the reaction Ru(hfac)2(CO)2* + O* → Ru(hfac)2(CO)* + CO2* on Ru(0001) precovered with 5.0 O per nm² (1.59 nm² cell, hfac: hexafluoroacetylacetonate) was studied in r2SCAN+rVV10//rev-vdW-DF2 (remark: the same calculation in rev-vdW-DF2 missed its lab check on clean surfaces' barriers; the barrier may be too high, as the path starts above the reactants' lowest state; a lower path, on which other bonds change too, may exist; the clean surface's cell may differ in width), where its energy of the transition state less that on the clean surface, both relative to the gas equals 1.75 eV. the reaction Ir(Me-amd)(CO)2* + O* → Ir(CH3NC(CH3)NCH2)(CO)2* + OH* on Ir(111) precovered with 7.4 O per nm² (1.61 nm² cell, Me-amd: N,N'-dimethylacetamidinate) was studied in rev-vdW-DF2 (remark: this method missed its lab check on clean surfaces' barriers; the clean surface's cell may differ in width), where its energy of the transition state less that on the clean surface, both relative to the gas equals 1.53 eV. the reaction Mo(N(CH3)2)4* + H* → Mo(N(CH3)2)3* + HN(CH3)2* on Mo(321) precovered with 10.8 H per nm² (simulation cell of 1.67 nm² in the surface plane) was studied in RPBE//rev-vdW-DF2 (remark: the clean surface was searched harder than the layer; only an estimate, as no saddle converged; the clean surface's cell may differ in width; the clean surface's value is doubtful), where its energy of the transition state less that on the clean surface, both relative to the gas equals 2.21 eV.